We ran PBEsol ΔSCF on r2SCAN+rVV10 geometries on an S atom (bonded to 2 H, and to Hf of the surface) of intact adsorbed H2S on OH-terminated amorphous HfO2 (6.7 OH nm⁻²) (coverage 0.84 per nm²) (remark: not checked against measurements; one small patch, and a learned potential made the glass) and found that its core-level S 2p3/2 binding-energy shift (relative to S bonded to 2 H in gaseous H2S) is -1.54 eV.

When an S atom (in ClOS; bonded to O and Cl) of reacted SOCl2 (split into ClOS (on Si) and Cl (on Si)) on H-covered Si(100)-p(2×1) with all dimers doubly occupied (one H per dimer Si) (coverage 0.85 per nm²) is calculated with PBEsol ΔSCF on r2SCAN+rVV10 geometries (remark: not checked against measurements; other products may be lower; less sure, as electrons probably drifted into a level that the hole pulls down), the core-level S 2p3/2 binding-energy shift (relative to S bonded to O and 2 Cl in gaseous SOCl2) is -4.92 eV.

We ran r2SCAN ΔSCF on r2SCAN+rVV10 geometries on an S atom (in C4H9S; bonded to C, and to 2 Ru of the surface) of reacted BuSH (split into C4H9S (on Ru) and H (on Ru)) on bare RuAl(110) (coverage 1.00 per nm²) (remark: not checked against measurements; other products may be lower) and found that its core-level S 2p3/2 binding-energy shift (relative to S bonded to H and C in gaseous BuSH, after adding the adsorbate-free surface's work function) is -2.03 eV, its initial-state part of the S 2p3/2 shift (relative to S bonded to H and C in gaseous BuSH, after adding the adsorbate-free surface's work function) is 1.62 eV and its final-state (screening) part of the S 2p3/2 shift (relative to S bonded to H and C in gaseous BuSH, after adding the adsorbate-free surface's work function) is -3.65 eV.

When an S atom (in C4H4S; bonded to C, and to 2 Ru of the surface) of reacted thiophene (rearranged) on bare Ru(0001) slab (coverage 0.99 per nm²) is calculated with RPBE ΔSCF on r2SCAN+rVV10 geometries (remark: not checked against measurements; other products may be lower), the core-level S 2p3/2 binding-energy shift (relative to S bonded to 2 C in gaseous thiophene, after adding the adsorbate-free surface's work function) is -2.49 eV.